Calculated properties

Crystal  Symmetry  Case  Functional  Result
Mo2RuTi2  I4/mmm, No. 139  Ti-site Sc (ScTi), 1 in every 10 substituted  HSE06  substitutional energy 0.87 eV
BFe3 (010) surface  Pnma, No. 62  t_film = 16.3 Å  PBEsol  γ_surf 3.35 J m-2
Au3Sb2  Ibam  -  r2SCAN  density of electronic states g(E) within roughly 0.2 eV on either side of the Fermi level 0.394 states/eV per atom
CoGe4NiRu2 (010) surface  Cm, No. 8  t_film = 5.6 Å  vdW-DF-cx  work function φ 4.67 eV
Al3As4Ga3P2  Pmm2, No. 25  -  PET-MAD-S 1.6 (machine-learned potential)  bulk modulus K 70 GPa
AgAuMg2  P4/mmm, No. 123  Mg-site Ca (CaMg), 1 in every 16 substituted  r2SCAN  substitutional energy 0.13 eV
SSeSi  P21/c, No. 14  2D slab, 3-layer slab  HSE06+D3  ionisation energy 6.88 eV
Co4MoPt2Ta  Amm2, No. 38  neutral Mo on the Ta site (MoTa), 32 atoms/cell  PBEsol  density of electronic states g(E) within roughly 0.4 eV on either side of the Fermi level 0.902 states/eV per atom; electron spin polarization in an energy window around EF -6.37 %; net μ_spin per cell 4.411 Bohr magnetons; highest spin magnetic moment among all atomic sites 0.404 Bohr magnetons